DFT results

post-aragonite barium carbonate / r²SCAN / electron band mass 2.00 m_0